Q: What does DFT (r2SCAN) give for intermetallic RuBe$_3$ (P6$_3$/mmc)?
A: The logarithmically averaged phonon energy ħω_log is 18.3 meV, the defect-free London length λ$_L$ with the r2SCAN functional is 45 nm, the coherence length ξ of the defect-free superconductor calculated with the r2SCAN functional is 86 nm, the relative spread of the superconducting gap Δ$_k$ across the Fermi surface in r2SCAN is 34 % and the r2SCAN product λ⟨ω²⟩ of EPC constant and mean square phonon frequency is 751 meV².

Task: estimate the DFT (PBEsol) result for CaPtH2 (P4/mmm).
Answer: logarithmically averaged phonon energy ħω_log 23.4 meV, London magnetic penetration depth of the defect-free crystal 34 nm, ξ$_{clean}$ 1678 nm and electron–phonon coupling constant times mean square phonon energy 2019 meV²

Task: estimate the DFT (PBEsol) result for intermetallic Ti$_2$MoPdCd (I4mm).
Answer: logarithmically averaged phonon energy ħω_log 17.8 meV, electron–phonon coupling constant times mean square phonon energy 154 meV² and B$_c$(0 K) 0 mT

Task: estimate the DFT (PBEsol) result for Nb$_2$GeH$_2$ (I4/mmm).
Answer: logarithmically averaged phonon energy ħω_log 16.2 meV, London magnetic penetration depth of the defect-free crystal 54 nm, ξ$_{clean}$ 71 nm, relative spread of the superconducting gap Δ$_k$ across the Fermi surface 45 % and electron–phonon coupling constant times mean square phonon energy 770 meV²

Q: What does DFT (PBEsol) give for intermetallic Pt$_2$CuGa (P4/mmm)?
A: The logarithmically averaged phonon energy ħω_log is 11.7 meV and the electron–phonon coupling constant times mean square phonon energy is 34 meV².

Task: estimate the DFT (PBEsol) result for the calcium lanthanum aluminum silicide CaLaAl$_2$Si$_2$ (P$\bar{6}$m2).
Answer: logarithmically averaged phonon energy ħω_log 12.5 meV, London magnetic penetration depth of the defect-free crystal 75 nm, ξ$_{clean}$ 82 nm, relative spread of the superconducting gap Δ$_k$ across the Fermi surface 55 % and electron–phonon coupling constant times mean square phonon energy 246 meV²

Task: estimate the DFT (r2SCAN) result for intermetallic LiSc$_2$Al (Fm$\bar{3}$m).
Answer: logarithmically averaged phonon energy ħω_log 22.9 meV and r2SCAN product λ⟨ω²⟩ of EPC constant and mean square phonon frequency 126 meV²

Q: What does DFT (PBEsol) give for intermetallic Zr$_4$RhCu (I422)?
A: The logarithmically averaged phonon energy ħω_log is 12.8 meV, the London magnetic penetration depth of the defect-free crystal is 88 nm, the ξ$_{clean}$ is 22 nm, the relative spread of the superconducting gap Δ$_k$ across the Fermi surface is 25 % and the electron–phonon coupling constant times mean square phonon energy is 202 meV².

Task: estimate the DFT (PBEsol) result for intermetallic LiCePd$_6$ (Fm$\bar{3}$m).
Answer: logarithmically averaged phonon energy ħω_log 10.2 meV and electron–phonon coupling constant times mean square phonon energy 37 meV²

Q: What does DFT (PBEsol) give for rock-salt ScSe (Fm-3m)?
A: The logarithmically averaged phonon energy ħω_log is 12.2 meV, the London magnetic penetration depth of the defect-free crystal is 45 nm, the ξ$_{clean}$ is 59 nm, the relative spread of the superconducting gap Δ$_k$ across the Fermi surface is 66 % and the electron–phonon coupling constant times mean square phonon energy is 211 meV².

Q: What does DFT (PBEsol) give for the barium palladium phosphide BaPd$_2$P$_2$ (P4/mmm)?
A: The logarithmically averaged phonon energy ħω_log is 14.3 meV, the London magnetic penetration depth of the defect-free crystal is 54 nm, the ξ$_{clean}$ is 7742 nm and the electron–phonon coupling constant times mean square phonon energy is 157 meV².

Task: estimate the DFT (PBEsol) result for the calcium hafnium tantalum nitride Ca$_2$HfTaN$_4$ (R$\bar{3}$m).
Answer: logarithmically averaged phonon energy ħω_log 18.7 meV, London magnetic penetration depth of the defect-free crystal 80 nm, ξ$_{clean}$ 42 nm, relative spread of the superconducting gap Δ$_k$ across the Fermi surface 19 % and electron–phonon coupling constant times mean square phonon energy 966 meV²